Simulation summary

Task: estimate the r²SCAN+rVV10//rev-vdW-DF2 result for the reaction CH2CH(O)CCH* + O* → CHCCH(CH)O* + OH* on Rh(100) (remark: not checked against measurements).
Answer: reaction energy (each species adsorbed separately) -0.05 eV

Q: What does RPBE//rev-vdW-DF2 give for conversion of the ring species cyclo[C(O)CCHCHCHCH]* to cyclo[CCCHCHCHCH]* with release of O* onto Ir(100) (remark: not checked against measurements)?
A: The reaction energy (each species adsorbed separately) is -0.58 eV.